Calculated properties

| formula | symmetry | functional | d_min(Cu–first shell) [Å] | maximum first-shell bond length around copper [Å] |
|---|---|---|---|---|
| monoclinic ordered Cu2Al0.5In0.5S3 | Cm | r2SCAN | 2.247 | 2.349 |
| monoclinic intermetallic Ni2Ag2Cu3Al3 | Cm | r2SCAN | 2.341 | 2.949 |
| monoclinic copper tin antimonide CuSn2Sb3 | Cm | r2SCAN | 2.532 | 2.569 |